Within ωB97M-V//ωB97X-D3(BJ), the reactant complex of the gas-phase oxidative addition Rh(C2H4)Cp + HI → RhH(C2H4)CpI (singlet) (remark: not checked against measurements) is found to have an enthalpy at 298 K relative to the separated reactants of -70.9 kJ/mol.

an O vacancy near the interface of monoclinic HfO2(001) on amorphous SiO2 (0.6 Å into the amorphous SiO2 from interface 1, total charge 0, reaction: the O vacancy + H2 → 2 H on its cations) was studied in HISS + transition-state theory with a kT/h prefactor (remark: one path at one site in one model; a lower spin state wasn't relaxed; not checked against measurements), where its log10 of the zero-point-corrected forward rate per second (at 125 °C) equals 7.4, its log10 of the zero-point-corrected forward rate per second (at 400 °C) equals 9.9, its log10 of the zero-point-corrected reverse rate per second (at 125 °C) equals -13.2 and its log10 of the zero-point-corrected reverse rate per second (at 400 °C) equals -2.3.

Within ωB97M-V/SMD//B3LYP-D4 with no outer waters, the [NbO(OH)2(H2O)3]⁺ cation in water (distorted octahedral, singlet) is found to have a Wiberg bond order from Nb to oxo of 1.90, a lowest Wiberg bond order from Nb to hydroxide of 0.91, a highest Wiberg bond order from Nb to hydroxide of 0.92, a lowest Wiberg bond order from Nb to water of 0.21 and a highest Wiberg bond order from Nb to water of 0.30.

Within LDA on r²SCAN+rVV10 geometries, a polar o-phase (Pca21) HfO2 (001) film with 6 layers of metal ions and vacuum on both sides (polar axis c, 1×2 cell, with 2 × (OH⁻ added on the positive face and H⁺ added on the negative face), doped with 2 Dy for Hf and 1 O vacancy per 52 Å² cell, dopants in the outermost cation layer at the polarization's positive face) (remark: not checked against measurements; includes a lasting rearrangement of the host) is found to have a solution energy (taking up bixbyite Dy2O3 and giving off monoclinic HfO2) of -0.282 eV per Dy.